Computed values

| Formula | System | Functional | Remark | Result |
|---|---|---|---|---|
| cubic diamond (carbon) | substitutional Mg neighboring substitutional N, lowest-energy configuration for each charge state | DD-r2SCAN | - | relaxation volume (charge +1, Fermi level at the valence band top) 9.8 Å³; relaxation volume (charge +1, Fermi level at the conduction band bottom) 10.7 Å³; slope of the formation energy with tensile biaxial strain in the (001) plane (charge +1, Fermi level at the valence band top) -514 meV/%; slope of the formation energy with tensile strain under uniaxial stress along [110] (charge +1, Fermi level at the valence band top, minimum over orientations) -286 meV/%; slope of the formation energy with tensile strain under uniaxial stress along [110] (charge +1, Fermi level at the valence band top, maximum over orientations) -223 meV/% |
| bare InAs(110) | band of the antisymmetric N-C stretch of CH3 bonded to N (one mode per cell) at the reacting site after the step SiMe3(NMe2) → SiMe3* + NMe2*, A_cell = 1.6 nm² | DFT-PBEsol | not checked against measurements; the product may have lower forms | infrared intensity (per cell, field normal to the surface) 1.9 km/mol |
| reaction Ru(Me-amd)2(CO)2* → Ru(Me-amd)(CO)2* + Me-amd* on Al-terminated RuAl(100) precovered with 1.9 CH3CH(CH2)CH3 per nm² | 1.61 nm² cell, Me-amd: N,N'-dimethylacetamidinate | harmonic transition-state theory on r2SCAN+rVV10//rev-vdW-DF2 | the same calculation in rev-vdW-DF2 missed its lab check on clean surfaces' barriers; the barrier may be far too high, as the path may not begin at the reactant's lowest pose; DFT didn't follow the whole path; may be too fast, as any rise to the separated fragments isn't counted | log10 of the forward rate constant in s⁻¹ (200 °C) 2.4; log10 of the forward rate constant in s⁻¹ (300 °C) 4.1; log10 of the forward rate constant in s⁻¹ (400 °C) 5.3; log10 of the reaction probability per collision from the gas (300 °C, if the layer doesn't block it) 0.0 |
| Ir interstitial in a-MgAl2O4 | defect charge +1, ensemble average over cells | r2SCAN+rVV10 on r2SCAN geometries | not checked against measurements; a learned potential made the glass; a lower path may be missing | barrier to migrate 10 Å from its lowest site 2.77 eV |
| Ir(111) with one fcc-bound O atom per four top-layer Ir atoms (2×2 periodicity) | C atom (bonded to 3 H and C) of intact adsorbed EtCOOH, coverage 0.98 × 10¹⁴ cm⁻² | PBEsol ΔSCF on r2SCAN+rVV10 geometries | not checked against measurements; at best metastable, as a reacted form is lower; the hole is probably overscreened in this small cell | core-level C 1s binding-energy shift (relative to C bonded to 3 H and C in gaseous EtCOOH, after adding the adsorbate-free surface's work function) -0.46 eV |
| clean TiN(100) | C atom (bonded to H and 2 C; one of 3 alike) of intact adsorbed (benzene)(1,3-cyclohexadiene)ruthenium, coverage 0.86 × 10¹⁴ cm⁻² | PBEsol ΔSCF on r2SCAN+rVV10 geometries | not checked against measurements; partly dissociated, with a bond stretched by over 18% | core-level C 1s binding-energy shift (relative to C bonded to H, 2 C and Ru in gaseous Ru(C6H6)(chd), a mean over 6 such atoms, after adding the adsorbate-free surface's work function) -3.17 eV |
| elementary step NH3* ⟶ NH2* + H* on a Ru(0001) surface precovered with hexafluoroacetylacetonate at 1.3 nm⁻² | 1.59 nm² cell, hfac: hexafluoroacetylacetonate | optB88-vdW//rev-vdW-DF2 | the same calculation in rev-vdW-DF2 missed its lab check on clean surfaces' barriers; any barrier to entering the layer is left out | energy of the transition state relative to the gas-phase reactant -0.07 eV |
| In/La co-substituted wurtzite AlN with cation-site fractions of 16.7% In and 16.7% La | σ = 0, single SQS configuration, Al32In8La8N48 | hybrid DFT (HSE06) | not checked against measurements | lattice constant a 3.315 Å; lattice constant c 5.298 Å |